DFT results

The (100) facet of LuPtAl (No. 62) (film thickness 10.0 Å) was studied in rMS-RPBEl (remark: doubtful), where its near-Fermi-level density of states (DOS, window half-width ≈ 0.2 eV) equals 0.564 states/eV per atom.

The (001) facet of MnFe₂ (No. 69) (film thickness 17.9 Å) was studied in r2SCAN meta-GGA, where its near-Fermi-level density of states (DOS, window half-width ≈ 0.2 eV) equals 0.879 states/eV per atom, its spin polarization around the Fermi energy equals 31.68 % and its highest spin magnetic moment among all atomic sites equals 2.620 μB.

The (001) facet of Sc₂GaSn₃ (No. 141) (film thickness 7.5 Å) was studied in r2SCAN meta-GGA, where its near-Fermi-level density of states (DOS, window half-width ≈ 0.2 eV) equals 0.724 states/eV per atom.

NiPSe3 (C2/m) was studied in GAM (remark: not the ground state), where its near-Fermi-level density of states (DOS, window half-width ≈ 0.2 eV) equals 0.472 states/eV per atom, its spin polarization around the Fermi energy equals 9.30 % and its highest spin magnetic moment among all atomic sites equals 1.036 μB.

Within r2SCAN meta-GGA, the (010) facet of Y₆C₂PS₃ (No. 12) (film thickness 11.3 Å) is found to have a near-Fermi-level density of states (DOS, window half-width ≈ 0.2 eV) of 0.431 states/eV per atom.

The (100) surface of SrMnRhGe2 (I-4m2) (8.2 Å film) was studied in r2SCAN meta-GGA, where its near-Fermi-level density of states (DOS, window half-width ≈ 0.2 eV) equals 0.469 states/eV per atom, its spin polarization around the Fermi energy equals 7.11 % and its highest spin magnetic moment among all atomic sites equals 3.685 μB.

Within GGA-PBEsol, the (010) facet of Mn₂Co₃Al (No. 65) (film thickness 11.9 Å) is found to have a near-Fermi-level density of states (DOS, window half-width ≈ 0.2 eV) of 0.766 states/eV per atom, a spin polarization around the Fermi energy of 24.20 % and a highest spin magnetic moment among all atomic sites of 3.007 μB.

The (10-10) facet of Sc₃Pt₄In (No. 166) (film thickness 4.0 Å) was studied in r2SCAN meta-GGA, where its near-Fermi-level density of states (DOS, window half-width ≈ 0.2 eV) equals 0.589 states/eV per atom.

Zr₂AlC (No. 166) was studied in r²SCAN+SOC, where its near-Fermi-level density of states (DOS, window half-width ≈ 0.2 eV) equals 0.302 states/eV per atom and its mean magnitude of the group velocity on the Fermi surface equals 5.269 10⁵ m/s.

The (110) facet of Fe₅Pt₄Pd (No. 123) (film thickness 3.8 Å) was studied in r2SCAN meta-GGA, where its near-Fermi-level density of states (DOS, window half-width ≈ 0.2 eV) equals 0.734 states/eV per atom and its highest spin magnetic moment among all atomic sites equals 3.536 μB.

A (100)-oriented film of Ta₄Ga₂C (≈7-Å-thick layer with the outermost Ta substituted by Zr, indices in the ordered crystal's lattice basis) was studied in HSE06 hybrid DFT, where its near-Fermi-level density of states (DOS, window half-width ≈ 0.2 eV) equals 0.444 states/eV per atom.

Within rev-vdW-DF2, the (110) facet of TiAgAl₂ (No. 99) (film thickness 10.5 Å) is found to have a near-Fermi-level density of states (DOS, window half-width ≈ 0.2 eV) of 0.643 states/eV per atom.

Within r2SCAN meta-GGA, the (110) facet of Fe₃Co₂ (No. 123) (film thickness 5.9 Å) is found to have a near-Fermi-level density of states (DOS, window half-width ≈ 0.2 eV) of 0.571 states/eV per atom, a spin polarization around the Fermi energy of -52.73 % and a highest spin magnetic moment among all atomic sites of 3.141 μB.

Within rev-vdW-DF2+SOC, the (11-20) surface of MoCoNi (P3m1) (3.9 Å film) is found to have a near-Fermi-level density of states (DOS, window half-width ≈ 0.2 eV) of 1.460 states/eV per atom, a highest spin magnetic moment among all atomic sites of 1.368 μB and a magnitude of the largest atomic orbital magnetic moment of 0.082 μB.

The (100) facet of Nb₈Sn (No. 139) (film thickness 9.8 Å) was studied in WC, where its near-Fermi-level density of states (DOS, window half-width ≈ 0.2 eV) equals 1.226 states/eV per atom.

The (001) facet of V₃Cu₂ (No. 139) (film thickness 13.7 Å) was studied in GGA-PBEsol, where its near-Fermi-level density of states (DOS, window half-width ≈ 0.2 eV) equals 0.924 states/eV per atom.

A (010) film of InSn5 (about 14 Å thick ({110} on the underlying tetragonal axes), with Ge for the outermost Sn) was studied in r2SCAN meta-GGA, where its near-Fermi-level density of states (DOS, window half-width ≈ 0.2 eV) equals 0.460 states/eV per atom.

Within HISS, the (11-20) facet of CaPtGa (No. 187) (film thickness 10.7 Å) is found to have a near-Fermi-level density of states (DOS, window half-width ≈ 0.2 eV) of 0.455 states/eV per atom.

Within r2SCAN meta-GGA, a (110)-oriented film of Ir₄Rh₄Ni (~11 Å thick, indexed on the ordered crystal's axes) is found to have a near-Fermi-level density of states (DOS, window half-width ≈ 0.2 eV) of 1.235 states/eV per atom.

A (010)-oriented film of MgTiAu₄ (t_film ≈ 9 Å, surface ∥ parent {001}_tet, Hg replacing the outermost Au) was studied in WC, where its near-Fermi-level density of states (DOS, window half-width ≈ 0.2 eV) equals 0.789 states/eV per atom.

The (001) facet of Sr₈Ca (No. 139) (film thickness 8.8 Å) was studied in r2SCAN meta-GGA, where its near-Fermi-level density of states (DOS, window half-width ≈ 0.2 eV) equals 1.227 states/eV per atom.

Within r²SCAN+D3(BJ)-ATM, the (11-20) facet of Zr₃MoAl₂N₂ (No. 156) (film thickness 7.9 Å) is found to have a near-Fermi-level density of states (DOS, window half-width ≈ 0.2 eV) of 0.520 states/eV per atom.

Within SOGGA, HfZr4Zn (P4/mmm) is found to have a near-Fermi-level density of states (DOS, window half-width ≈ 0.2 eV) of 1.327 states/eV per atom.

Within HSE06 hybrid DFT, the (11-20) facet of TiAgIn (No. 194) (film thickness 9.3 Å) is found to have a near-Fermi-level density of states (DOS, window half-width ≈ 0.2 eV) of 0.710 states/eV per atom.